DFT results

| Crystal | Symmetry | System | Functional | Result |
|---|---|---|---|---|
| orthorhombic ScSbGa2O6 | No. 27 | - | PBEsol | mean electron mass 0.67 electron masses |
| face-centered cubic Pd | - | -0.8% uniaxial strain along [111] | r2SCAN | resistivity times mean free path, ρλ (in the basal plane) 4.620 10⁻¹⁶ Ω m²; resistivity times mean free path, ρλ (along c) 4.187 10⁻¹⁶ Ω m²; energy relative to the unstrained cell 0.452 meV/atom; uniaxial stress, positive in tension -1.367 GPa |